Computed values

SnPtS2Te2 (#156), substitutional bromine impurity at the sulfur site (Br_S) (site 1 of 2), 1 in every 8 substituted / vdW-DF / electronic DOS in a window of about ±0.4 eV centered on the Fermi energy 0.382 states/eV per atom
Mg4Y3Cu2, film with its surfaces parallel to the (001) planes, film thickness ~8 Å, plane indexed on the ordered lattice / BEEF-vdW / electron work function 3.35 eV